First-principles data

We ran r2SCAN+rVV10 on La3Pt2Cu in Pnma and found that its surface energy for the energetically favored orientation and termination is 0.87 J/m². When calcium monophosphide in P-62m is calculated with hybrid DFT (HSE06), the valence band complexity factor Nv*K* from HSE06 is 1.2, the HSE06 hole effective mass along the lightest direction is 0.37 m_0, the mh* in the heaviest direction (HSE06) is 0.64 m_0, the min[E_VB1(k) − E_VB2(k)] for the top two valence bands near the VBM (HSE06) is 0.04 eV, the assured p-type complexity factor at the HSE06 level is 1.2 and the assured hole density-of-states effective mass (HSE06) is 0.58 m_0. We ran r2SCAN+rVV10 on Hf4C3N in R-3m and found that its enthalpy of formation is -1.39 eV per atom. When a V_{Te}^{0} center in BaWTeO5F2 in P2_1/c is calculated with r2SCAN+rVV10, the ΔM_tot per vacancy is 0.00 μ_B. When NdCu4Al8 in I4/mmm is calculated with DFT (r2SCAN), the enthalpy of formation is -0.34 eV per atom. We ran r2SCAN+rVV10, averaged at 300 K on ZnIn2SnO6 in R3 and found that its average hole effective mass is 4.00 m_0. We ran DFT (r2SCAN) on a V_{O}^{0} center in Sr3Nb2O7 in Cmcm and found that its ΔM_tot per vacancy is 0.00 μ_B. We ran DFT (r2SCAN) on a (211) slab of Ta2WRu in Fm-3m and found that its surface energy is 3.33 J/m². When a Fe_{i} center in Ir3Si5 in P2_1/c is calculated with the study of a defect in HSE06 (with r2SCAN's lattice and size correction), the donor level below the CBM (HSE06) is 1.41 eV and the HSE06 energy separation between the deepest defect level and the nearest band edge is 0.11 eV. When Ca2Sb2O7 in Imma is calculated with DFT (r2SCAN), the enthalpy of formation is -2.36 eV per atom. When CsBi2Br7 in P-1 is calculated with hybrid DFT (HSE06), the calculated Eg^dir is 3.73 eV and the calculated band-gap energy (incl. SOC) is 2.82 eV. When LuPd2Ge in Pnma is calculated with DFT (r2SCAN), the Wulff shape elongation is 1.02, the flatness of the crystal's equilibrium form is 1.07, the largest {hkl} Wulff area fraction is 20 %, the weighted surface energy γ̄ (Wulff shape) is 1.405 J/m², the energy of formation for a particle 5 nanometres in size is -0.715 eV per atom and the ECS sphericity is 0.96.